First-principles data

Crystal; Space group; Functional; Computed E_g [eV]
AgPt2IrSe6; P-31m; r²SCAN+rVV10; 0.09